{"formula": "non-crystalline In–Ga–Zn oxide with [In]:[Ga]:[Zn] = 2:3:1", "case": "In atom (bonded to 6 O; to 5 O without the defect; 3.79 Å from the defect) at interstitial H (charge -1; as H on metal; nearest metals In at 1.7 Å, In at 3.0 Å, Ga at 3.1 Å, Ga at 3.3 Å and Ga at 3.6 Å)", "xc": "r2SCAN meta-GGA", "remark": "such values missed their lab check, which had only other elements; a learned potential made the glass; usually not the lowest form at this charge", "indium-115 quadrupolar coupling C_Q [MHz]": -315, "ηQ": 0.40}
{"formula": "indium gallium oxide (amorphous, 2 In per 1 Ga)", "case": "In atom (bonded to 6 O; 3.47 Å from the defect) at an O vacancy holding two H (charge +2; as one H on metal and a hydroxyl; the missing O was bonded to 1 In and 2 Ga; nearest metals Ga at 1.8 Å, Ga at 2.0 Å, In at 2.6 Å, In at 3.3 Å and In at 3.3 Å)", "xc": "HSE06 on r2SCAN geometries", "remark": "such values missed their lab check, which had only other elements; a learned potential made the glass; includes a lasting rearrangement of the glass", "indium-115 quadrupolar coupling C_Q [MHz]": 280}
{"formula": "indium zinc oxide (amorphous, 5 In per 1 Zn)", "case": "In atom (bonded to 5 O at 2.05 to 2.42 Å), undefected host, quenched structure no. 7", "xc": "LAK on r2SCAN geometries", "remark": "such values missed their lab check, which had only other elements; a learned potential made the glass", "indium-115 quadrupolar coupling C_Q [MHz]": -230}
{"formula": "indium zinc oxide (amorphous, 1 In per 2 Zn)", "case": "In atom (bonded to 6 O at 2.13 to 2.26 Å), undefected host, quenched structure no. 3", "xc": "r2SCAN with semicore states", "remark": "such values missed their lab check, which had only other elements; a learned potential made the glass", "indium-115 quadrupolar coupling C_Q [MHz]": -127}
{"formula": "indium gallium oxide (amorphous, 3 In per 1 Ga)", "case": "In atom (bonded to 5 O; 3.85 Å from the defect) at interstitial H (charge -1; as H on metal; nearest metals In at 1.9 Å, In at 2.0 Å, Ga at 2.7 Å, In at 3.2 Å and In at 3.2 Å)", "xc": "LAK on r2SCAN geometries", "remark": "such values missed their lab check, which had only other elements; a learned potential made the glass; usually not the lowest form at this charge; includes a lasting rearrangement of the glass; the sign means little, as η is near 1", "indium-115 quadrupolar coupling C_Q [MHz]": -165}
{"formula": "indium zinc oxide (amorphous, 2 In per 1 Zn)", "case": "In atom (bonded to 5 O; 2.78 Å from the defect) at interstitial H (charge +1; as a hydroxyl; nearest metals Zn at 2.3 Å, In at 2.6 Å, In at 2.7 Å, In at 2.7 Å and In at 2.8 Å)", "xc": "HSE06 on r2SCAN geometries", "remark": "such values missed their lab check, which had only other elements; a learned potential made the glass; the structure isn't a minimum in HSE06", "indium-115 quadrupolar coupling C_Q [MHz]": 298}
{"formula": "non-crystalline In–Ga–Zn oxide with [In]:[Ga]:[Zn] = 3:2:1", "case": "In atom (bonded to 6 O; 2.77 Å from the defect) at an O vacancy with one H 2.0 Å away (charge -1; as H on metal; the missing O was bonded to 3 In and 1 Ga; the metals nearest to the vacant site are Ga at 1.8 Å, In at 1.8 Å, In at 2.2 Å, In at 2.4 Å and Ga at 3.8 Å)", "xc": "LAK on r2SCAN geometries", "remark": "such values missed their lab check, which had only other elements; a learned potential made the glass; it may ionize in a larger cell; metals trap two of the electrons, and in HSE06 such forms are almost never as stable as charge +1", "indium-115 quadrupolar coupling C_Q [MHz]": 153}
{"formula": "amorphous In-Ga-Zn oxide (In:Ga:Zn = 3:1:1)", "case": "In atom (bonded to 6 O; 2.60 Å from the defect) at an O vacancy holding two H (charge +2; as one H on metal and a hydroxyl; the missing O was bonded to 1 In and 2 Ga; nearest metals Ga at 1.9 Å, Ga at 2.2 Å, In at 2.8 Å, In at 3.4 Å and In at 3.5 Å)", "xc": "r2SCAN meta-GGA", "remark": "such values missed their lab check, which had only other elements; a learned potential made the glass", "indium-115 quadrupolar coupling C_Q [MHz]": 326, "ηQ": 0.82}
{"formula": "non-crystalline In–Ga–Zn oxide with [In]:[Ga]:[Zn] = 2:1:1", "case": "In atom (bonded to 6 O; 3.85 Å from the defect) (the higher in coupling of 2 such) at an O vacancy holding two H (charge 0; as two H on metals; the missing O was bonded to 3 In; nearest metals In at 1.9 Å, In at 2.1 Å, In at 2.3 Å, In at 3.1 Å and Ga at 3.4 Å)", "xc": "r2SCAN meta-GGA", "remark": "such values missed their lab check, which had only other elements; a learned potential made the glass", "indium-115 quadrupolar coupling C_Q [MHz]": 254, "ηQ": 0.79}
{"formula": "non-crystalline In–Ga–Zn oxide with [In]:[Ga]:[Zn] = 2:1:3", "case": "In atom (with a share of the trapped electrons; neighbours O at 2.21, 2.22, 2.23, 2.27 and 2.46 Å; nearest metal Ga at 3.02 Å; 5.73 Å from the defect) at an O vacancy holding one H (charge -1; as H on metal; the missing O was bonded to 2 In and 2 Zn; nearest metals Zn at 1.8 Å, Zn at 1.9 Å, In at 2.4 Å, In at 3.1 Å and Zn at 3.5 Å)", "xc": "LAK on r2SCAN geometries", "remark": "such values missed their lab check, which had only other elements; a learned potential made the glass; the structure isn't a minimum in HSE06; it may ionize in a larger cell; metals trap two of the electrons, and in HSE06 such forms are almost never as stable as charge +1", "indium-115 quadrupolar coupling C_Q [MHz]": 165, "ηQ": 0.17}
{"formula": "non-crystalline In–Ga–Zn oxide with [In]:[Ga]:[Zn] = 1:4:1", "case": "In atom (bonded to 5 O; 3.86 Å from the defect) at an O vacancy (charge +2; the missing O was bonded to 1 In and 2 Ga; nearest metals In at 1.8 Å, Ga at 2.2 Å, Ga at 2.5 Å, In at 3.2 Å and Ga at 3.5 Å)", "xc": "LAK on r2SCAN geometries", "remark": "such values missed their lab check, which had only other elements; a learned potential made the glass; includes a lasting rearrangement of the glass", "indium-115 quadrupolar coupling C_Q [MHz]": 252}
{"formula": "indium gallium oxide (amorphous, 1 In per 2 Ga)", "case": "In atom (bonded to 5 O; 2.63 Å from the defect) at interstitial H (charge -1; as a hydroxyl; nearest metals Ga at 2.4 Å, Ga at 2.4 Å, Ga at 2.5 Å, In at 2.6 Å and Ga at 3.1 Å)", "xc": "r2SCAN meta-GGA", "remark": "such values missed their lab check, which had only other elements; a learned potential made the glass; metals trap two of the electrons, and in HSE06 such forms are almost never as stable as charge +1; includes a lasting rearrangement of the glass", "indium-115 quadrupolar coupling C_Q [MHz]": 74, "ηQ": 0.37}
{"formula": "In2O3 with an amorphous structure", "case": "In atom (bonded to 6 O; 3.90 Å from the defect) at interstitial H (charge -1; as H on metal; nearest metals In at 1.9 Å, In at 2.0 Å, In at 2.8 Å, In at 3.3 Å and In at 3.6 Å)", "xc": "LAK on r2SCAN geometries", "remark": "such values missed their lab check, which had only other elements; a learned potential made the glass; usually not the lowest form at this charge", "indium-115 quadrupolar coupling C_Q [MHz]": -190}
{"formula": "amorphous In-Ga-Zn oxide (In:Ga:Zn = 5:1:3)", "case": "In atom (bonded to 5 O and 1 H; to 6 O without the defect; 2.19 Å from the defect) at an O vacancy holding one H (charge +1; as H on metal; the missing O was bonded to 4 In; nearest metals In at 2.0 Å, In at 2.0 Å, In at 2.3 Å, In at 3.6 Å and In at 3.6 Å)", "xc": "r2SCAN meta-GGA", "remark": "such values missed their lab check, which had only other elements; a learned potential made the glass", "indium-115 quadrupolar coupling C_Q [MHz]": 338, "ηQ": 0.67}
{"formula": "indium gallium oxide (amorphous, 1 In per 5 Ga)", "case": "In atom (bonded to 6 O; 2.77 Å from the defect) at interstitial H (charge +1; as a hydroxyl; nearest metals Ga at 2.4 Å, Ga at 2.5 Å, Ga at 2.6 Å, In at 2.8 Å and Ga at 2.8 Å)", "xc": "r2SCAN meta-GGA", "remark": "such values missed their lab check, which had only other elements; a learned potential made the glass", "indium-115 quadrupolar coupling C_Q [MHz]": -120, "ηQ": 0.76}
{"formula": "amorphous InGaZnO4 (cooled at 3 K/ps)", "case": "In atom (bonded to 5 O; 3.66 Å from the defect) at interstitial H (charge +1; as a hydroxyl; nearest metals Ga at 2.5 Å, In at 2.7 Å, Ga at 2.9 Å, In at 3.1 Å and Zn at 3.1 Å)", "xc": "r2SCAN meta-GGA", "remark": "such values missed their lab check, which had only other elements; a learned potential made the glass", "indium-115 quadrupolar coupling C_Q [MHz]": 380, "ηQ": 0.26}